Simulation summary

PBE+D3 predicts that the (010) surface of GeSiO4 (space group Cmmm) (9.3 Å film) has an ionisation energy of 7.53 eV.